MnHg₇S₈ (Fmm2, orthorhombic), near configuration / r2SCAN / net magnetic moment of the simulation cell (spin only): 9.926 Bohr magnetons / maximum local spin moment: 4.339 Bohr magnetons / energy change ΔE on forming the pair from isolated defects: 0.014 eV
Ca7CuPt2O12 (C2), Cl substituting for O (site 3 of 6), 1 in 24 / PBEsol / net magnetic moment of the simulation cell (spin only): 1 Bohr magnetons / maximum local spin moment: 0.535 Bohr magnetons
SnSi₂N₄ (Pm, monoclinic), Ga at the Si position (site 3 of 4), site fraction 1/8 / PBEsol (remark: doubtful: the moment doesn't fit the electron count, so bands are partly filled on this k-mesh) / net magnetic moment of the simulation cell (spin only): 0.642 Bohr magnetons / maximum local spin moment: 0.079 Bohr magnetons
Mg₃S₂Se (Cc, monoclinic), neutral vacant Mg site (site 2 of 3), 72-atom host supercell / TASK / net magnetic moment of the simulation cell (spin only): 2 Bohr magnetons / maximum local spin moment: 0.478 Bohr magnetons
zinc-blende Si₀.₅Ge₀.₅, Re at the Si position, site fraction 1/27 / r2SCAN / net magnetic moment of the simulation cell (spin only): 1 Bohr magnetons / maximum local spin moment: 0.663 Bohr magnetons
SnS₂ (I4₁/amd, tetragonal), Ru at the Sn position, site fraction 1/8 / N12 / net magnetic moment of the simulation cell (spin only): 1.984 Bohr magnetons / maximum local spin moment: 1.004 Bohr magnetons
V₃GaO₈ (Cm, monoclinic), Ti at the vanadium position (site 1 of 3), x_Ti = 11.1% / PBE0 / net magnetic moment of the simulation cell (spin only): 5 Bohr magnetons / maximum local spin moment: 1.041 Bohr magnetons
CsFeS₂O₈ (P3̄, trigonal), N at the O position (2-fold site), x_N = 12.5% / r2SCAN (remark: not the ground state) / net magnetic moment of the simulation cell (spin only): 4 Bohr magnetons / maximum local spin moment: 3.566 Bohr magnetons
monoclinic ZnWO₄, Pd at the Zn position, site fraction 1/4 / WC / net magnetic moment of the simulation cell (spin only): 2 Bohr magnetons / maximum local spin moment: 1.189 Bohr magnetons
PbPdO₂ (Imma, orthorhombic), Cr at the Pd position, site fraction 1/8 / HSEsol / net magnetic moment of the simulation cell (spin only): 4 Bohr magnetons / maximum local spin moment: 3.110 Bohr magnetons
Ba₂AgO₆I (R3̄, rhombohedral), neutral vacant Ba site, 40-atom host supercell / r2SCAN (remark: doubtful: the moment doesn't fit the electron count, so bands are partly filled on this k-mesh) / net magnetic moment of the simulation cell (spin only): 0.741 Bohr magnetons / maximum local spin moment: 0.086 Bohr magnetons
CaB₂SnO₆ (R3̄, rhombohedral), neutral H interstitial defect, 40-atom host supercell / MS0 / net magnetic moment of the simulation cell (spin only): 1 Bohr magnetons / maximum local spin moment: 0.444 Bohr magnetons